Crystal	Space group	Case	Functional	Quadrupole coupling eQVzz/h of ²⁷Al [MHz]	Net spin on the atom (in its Voronoi cell) [electrons]
α-Al2O3	R-3c	C–Si complex (C_{O}–Si_{Al}), charge +1, spin 1, about C1 symmetry, nucleus: Al with 5 O at 1.83 to 2.03 Å and 1 C at 2.14 Å, 2.14 Å from the atom with the most spin	r2SCAN on HSE06 geometries	3.15	0.034